Calculated properties

- a-HfO2 with a surface OH coverage of 6.7 per nm², reaction HfCl4 → HfCl3* + Cl* at a full inhibitor layer of imidazole (bound by imidazole + OH* → C3H3N2* + H2O; 3.3 per nm²), lateral cell area: 1.19 nm²: ωB97M-V//r2SCAN+rVV10 (remark: not checked against measurements; one patch of a glass that a learned potential made) reaction energy to the adsorbed products, relative to the separated reactants -2.16 eV
- clean TiN(100) surface, reaction [CH3O3S]* + Mo(CO)6 → [CH3O3S]Mo(CO)5* + CO at a full inhibitor layer of methanesulfonic acid (bound by MeSO3H → CH3SO3* + ½ H2; 5.6 per nm²), lateral cell area: 1.78 nm²: optB88-vdW//r2SCAN+rVV10 (remark: not checked against measurements) ETS relative to the separated reactants 0.97 eV, barrier height measured from the adsorbed state 1.44 eV, reaction energy to the adsorbed products, relative to the separated reactants 0.65 eV, ΔE_rxn (separated reactants → separated products) 0.67 eV